First-principles data

| Compound | Symmetry | Case | Theory | Intraband plasma energy ħω_p [eV] |
|---|---|---|---|---|
| NbSe3 | P2_1/m | wavelength: 633, thickness: 10 | r2SCAN, from the optical spectrum | 4.71 |
| NaMo6Se8 | R-3 | wavelength: 555, thickness: 200 | PBEsol, from the optical spectrum | 1.51 |